Simulation summary

With r2SCAN+U, we obtain for Rb4Ni3F10 (space group I4/mmm) an energy above the convex hull of 0.0 meV atom⁻¹ and a crystallographic density D_x of 4.70 g/cm³.

Calculations on La3MgC4 (space group C2/m) with r²SCAN yield a V_zz(Mg) of -1.58 ×10²¹ V/m², a Mg quadrupolar asymmetry parameter η_Q of 0.24, a size of the Mg NMR quadrupolar coupling C_Q of 7.61 MHz, a highest zero-field quadrupole resonance frequency of the Mg nuclei of 2.26 MHz, a V_zz(C) of -3.49 ×10²¹ V/m² and a C quadrupolar asymmetry parameter η_Q of 0.37.

Calculations on Sr2Cu4Al5 (space group Fmmm) with r²SCAN yield a 450 nm reflectance of 56 %, a 550 nm reflectance of 57 %, a 633 nm reflectance of 60 % and a 650 nm reflectance of 60 %.

Calculations on Co3FeN4 (space group I-42m) with r²SCAN yield a mean local plus induced spin moment per Fe atom of 0.35 μ_B.

Calculations on Y2GaSi2 (space group P4/mbm) with r²SCAN yield a stiffness matrix element C11 of 96.0 GPa, a stiffness matrix element C12 of 59.9 GPa, a stiffness matrix element C13 of 61.2 GPa, a stiffness matrix element C33 of 169 GPa, a stiffness matrix element C44 of 76.3 GPa and a stiffness matrix element C66 of 55.7 GPa.

Calculations on CaLaMnMoO6 (space group Pc) with r2SCAN+U yield a mean Ca Bader volume of 11.8 Å3, a mean La Bader volume of 17.6 Å3, a mean Mn Bader volume of 9.3 Å3, a mean Mo Bader volume of 9.2 Å3 and a mean O Bader volume of 13.0 Å3.

Calculations on the 151Eu Mössbauer spectrum of EuRu2Ge2 (space group I4/mmm) with r²SCAN yield a δ(Eu) relative to EuF3 of -7.4 mm/s, a Eu quadrupole coupling constant of -22.98 mm/s, a V_zz(Eu) of -18.3 ×10²¹ V/m² and a Eu quadrupolar asymmetry parameter η_Q of 0.00.

Calculations on LaB (space group Cmcm) with r2SCAN+rVV10 yield a mean La Bader volume of 30.6 Å3 and a mean B Bader volume of 13.7 Å3.